{"formula": "Mo", "sg": "Im-3m", "case": "Br trapped at a vacancy, vacancies in equilibrium, under 1 bar of Br2, if no compound forms", "xc": "r2SCAN", "remark": "not checked against measurements", "log10 of the solubility in Br atoms per host atom (100 °C)": -51.3, "log10 of the solubility in Br atoms per host atom (400 °C)": -30.1, "log10 of the solubility in Br atoms per host atom (800 °C)": -20.2}
{"formula": "Ru", "sg": "P63/mmc, #194", "case": "Br–vacancy complex, vacancies in equilibrium, under 1 bar of Br2, if no compound forms", "xc": "r2SCAN", "remark": "not checked against measurements", "log10 of the solubility in Br atoms per host atom (100 °C)": -59.0, "log10 of the solubility in Br atoms per host atom (400 °C)": -34.3, "log10 of the solubility in Br atoms per host atom (800 °C)": -22.8}